First-principles data

substitutional hydrogen on an oxygen site, H_O, in amorphous indium gallium zinc oxide (In:Ga:Zn = 3:2:1), mean across sites
functional: r2SCAN + transition-state theory
remark: a learned potential made the glass; not checked against measurements; in r2SCAN it would probably ionise first at some sites
log10 of the lowest-barrier hop's rate per second (charge +1, from H on metal to a hydroxyl, at 100 °C): -2.5
log10 of the lowest-barrier hop's rate per second (charge +1, from H on metal to a hydroxyl, at 250 °C): 2.0
log10 of the lowest-barrier hop's rate per second (charge +1, from H on metal to a hydroxyl, at 400 °C): 4.5

fluorine adatom on the bare monoclinic ZrO2 (-111) facet, adsorbate density 0.75 nm^-2
functional: HSE06-D3//r2SCAN+rVV10
remark: not checked against measurements
adsorption energy (negative if bound): -2.78 eV
adsorption energy (against half a free F2 molecule): -2.00 eV

amorphous 4:1:1 indium-gallium-zinc oxide, H atom (neighbours Zn at 1.90 Å (which has 4 O), In at 2.07 Å (5 O), In at 2.11 Å (5 O); nearest O at 2.57 and 2.65 Å) at an O vacancy holding two H (charge +2; as one H on metal and a hydroxyl; the missing O was bonded to 3 In and 1 Zn; nearest metals Zn at 1.9 Å, In at 2.1 Å, In at 2.2 Å, In at 2.4 Å and In at 3.6 Å)
functional: HSE06 on r2SCAN geometries
remark: such values missed their lab check, which had only other elements; a learned potential made the glass
quadrupole coupling C_Q of ²H: -0.018 MHz
field-gradient asymmetry η: 0.74

*MoOCl2 → *MoCl2 + *O on Mo5Si3(110) (Si-terminated)
functional: harmonic transition-state theory on RPBE//rev-vdW-DF2
log10 of the forward rate constant in s⁻¹ (200 °C): 4.5
log10 of the forward rate constant in s⁻¹ (300 °C): 6.0
log10 of the forward rate constant in s⁻¹ (400 °C): 7.1
log10 of the backward rate constant in s⁻¹ (300 °C, per site at unit coverages): 0.7